Computed values

* La₄N₂SSe₂ [C2/m], (010) surface, 4.0 Å film: DFT-HSE06 ionization energy 4.1 eV
* GaAl₃P₂As₂ [P3m1], (11-20) surface, 7.9 Å film: DFT (LDA) ionization energy 5.7 eV
* InSbSe₂ [R-3m], (10-10) surface, 12.0 Å film: HSE12s ionization energy 4.6 eV
* LiInSe₂ (lithium indium diselenide) [R-3m], (10-10) surface, 5.6 Å film: HSEsol ionization energy 5.3 eV
* Y₂CF₂ [P-3m1], (11-20) surface, 7.3 Å film: HSE03+SOC ionization energy 3.3 eV
* InAl3P3Sb [R3m], (11-20) surface, 10.1 Å film: optPBE-vdW ionization energy 5.2 eV
* Fr₅HF₄ [I4/m], (001) surface, 12.3 Å film: r²SCAN+D4 ionization energy 3.3 eV
* TlHBr₂ [I4/mcm], (100) surface, 3.7 Å film: DFT-HSE06 ionization energy 7.0 eV
* BaS₃ (barium trisulfide) [Aea2], (100) surface, 6.8 Å film: DFT-HSE06 ionization energy 5.1 eV
* SrSnS₂ [P2₁/m], (100) surface, 8.4 Å film: DFT-HSE06 ionization energy 4.8 eV
* Sc2BiSbTe6 [Cm], sheet, 1 layer: r²SCAN+rVV10 (remark: doubtful) ionization energy 5.4 eV
* NaIBr₃ [P-1], (001) surface, 16.1 Å film: WC ionization energy 6.5 eV
* Zr3S2Se4 [C2/m], sheet, 3 layers: TM ionization energy 5.8 eV
* LiCaSb [Pnma], (001) surface, 8.2 Å film: HSE12 ionization energy 3.2 eV
* InAlTe3 [Cc], (010) surface, 6.4 Å film: N12-SX ionization energy 5.6 eV
* YScCu₂O₄ [P-3m1], (11-20) surface, 5.0 Å film: DFT-HSE06 ionization energy 4.8 eV
* Sn₃S₂Se₄, neutral V(Sn) (next to 1 S and 5 Se) in a sheet, 27-atom cell: DFT (LDA) ionization energy 5.7 eV
* Pb₂CdSTe₂ [P-3m1], (11-20) surface, 8.7 Å film: EV93 ionization energy 4.4 eV
* KScSe₂, slab model of the (11-20) surface, about 14 Å thick (on the ordered crystal's own axes), with Ag for the outermost K: DFT (LDA) ionization energy 5.6 eV
* HfZrSe₂Te₂ [Pm], two-dimensional crystal, 4 layers: MVS ionization energy 5.4 eV
* SnSe₅ [C2/m], two-dimensional crystal, 4 layers: HSE06+D3 ionization energy 6.1 eV
* PbSnTe2, (11-20) film, about 9 Å thick ({110} on the underlying cubic axes), with S for the outermost Te: DFT-PBEsol ionization energy 4.4 eV
* Cd₅S₃Se₂ [Imm2], (010) surface, 10.5 Å film: mTASK ionization energy 6.0 eV
* Cd₄HgSeTe₄ [Imm2], (100) surface, 4.5 Å film: DFT-PBEsol ionization energy 5.4 eV
* MgCN₂ (magnesium cyanamide) [P6₃/mmc], (11-20) surface, 6.5 Å film: DFT-HSE06 ionization energy 6.3 eV
* HgZn₃S₃Te [P3m1], (11-20) surface, 10.0 Å film: DFT-PBEsol ionization energy 5.3 eV
* In2PAs [Pmn21], (100) surface, 10.6 Å film: DFT (LDA) ionization energy 5.1 eV
* K₃NbO₂S₂ [Fmm2], (110) surface, 10.3 Å film: DFT-r2SCAN ionization energy 5.6 eV
* Ag₃AsSe₄ [Pmn2₁], (100) surface, 15.9 Å film: HLE17 ionization energy 6.5 eV
* Cd₂SSe [I4₁/amd], (110) surface, 3.9 Å film: DFT-r2SCAN ionization energy 5.5 eV
* YIrO₄ [P2₁/c], (001) surface, 3.6 Å film: DFT-PBEsol ionization energy 5.0 eV
* AlPSiS [P3m1], two-dimensional crystal, 2 layers: rVV10 (remark: doubtful) ionization energy 6.3 eV